crystal & symmetry & case & theory & remark & result & experimental value \\
\hline
lithium niobate-type FeTiO$_3$ & - & (0001)-plane biaxial strain: +0.5% & PBE & - & largest atomic spin magnetic moment 3.442 μB; E$_{strained}$ − E$_{unstrained}$ 0.266 meV/atom; average in-plane stress (tensile positive) 1.387 GPa & unstrained FeTiO3 (ilmenite, R-3): ordered moment = 4 μB (for Fe) \\
InGdN$_2$ & No. 166 & (0001)-plane biaxial strain: +2% & WC & - & largest atomic spin magnetic moment 6.900 μB & - \\
FeRbBr$_4$ & No. 123 & - & LDA & - & largest atomic spin magnetic moment 3.432 μB & - \\
LiLuMn3O8 & P3m1 & - & r²SCAN & - & largest atomic spin magnetic moment 2.900 μB & - \\
TiNi$_4$SiO$_8$ & No. 216 & - & PBEsol & - & largest atomic spin magnetic moment 1.514 μB & - \\
MnCoK$_2$F$_8$ & No. 14 & - & PBE+U & - & largest atomic spin magnetic moment 3.790 μB & - \\
CoFeCrScO$_6$ & No. 146 & under +1.5% shear between [1$\bar{1}$00] and [0001] & PBEsol & - & largest atomic spin magnetic moment 3.632 μB; E$_{strained}$ − E$_{unstrained}$ 0.717 meV/atom; σ$_{shear}$ 1.542 GPa & - \\
Cr$_2$KRbF$_8$ & No. 59 & - & r²SCAN & - & largest atomic spin magnetic moment 2.850 μB & - \\
AgEuAs & No. 194 & - & PBE & - & largest atomic spin magnetic moment 6.594 μB & - \\
potassium manganese phosphate (KMnPO$_4$) & No. 2 & - & r²SCAN & - & largest atomic spin magnetic moment 4.540 μB & - \\
CuNiF4 & Cmmm & - & PBE & - & largest atomic spin magnetic moment 1.620 μB & - \\
SrMn3Ge4O12 & Im-3 & - & PBE+U & - & largest atomic spin magnetic moment 4.630 μB & - \\
NiIr$_2$FeC$_2$ & No. 189 & - & PBE & - & largest atomic spin magnetic moment 2.170 μB & - \\
MnCaF$_4$ & No. 140 & under biaxial strain of +2.4% in the (001) plane, other dimensions fixed & PBE & - & largest atomic spin magnetic moment 4.144 μB; E$_{strained}$ − E$_{unstrained}$ 6.862 meV/atom; average in-plane stress (tensile positive) 3.245 GPa & - \\
Fe3AsO7 & R3m & spins alternating (0001) planes & PBE+U & - & largest atomic spin magnetic moment 4.082 μB & - \\
MnCdSe$_2$ & No. 8 & +2.25% [001] uniaxial strain, lateral dimensions fixed & r²SCAN & - & largest atomic spin magnetic moment 4.258 μB & - \\
FeCs$_6$Ge$_2$O$_8$ & No. 2 & - & PBE+U & - & largest atomic spin magnetic moment 3.720 μB & - \\
Cr$_2$RbKO$_3$ & No. 166 & at 3 gigapascals & PBE & doubtful & largest atomic spin magnetic moment 2.375 μB & - \\
CoK$_2$I$_4$ & No. 11 & under biaxial strain of +1.6% in the (001) plane, other dimensions fixed & PBEsol & - & largest atomic spin magnetic moment 2.231 μB; E$_{strained}$ − E$_{unstrained}$ 1.150 meV/atom; average in-plane stress (tensile positive) 0.309 GPa & - \\
Cr$_2$Te$_2$O$_7$ & No. 74 & - & PBE+U & - & largest atomic spin magnetic moment 3.820 μB & - \\
Ga$_9$GdSr$_4$ & No. 166 & - & PBE+U & - & largest atomic spin magnetic moment 7.080 μB & - \\
CuK$_2$Cl$_4$ & No. 123 & - & r²SCAN & not the ground state & largest atomic spin magnetic moment 0.556 μB & - \\
RbFeBO3 & P212121 & - & PBE+U & - & largest atomic spin magnetic moment 3.740 μB & - \\
Fe$_2$MnSr$_2$O$_6$ & No. 12 & - & PBE+U & - & largest atomic spin magnetic moment 4.010 μB & - \\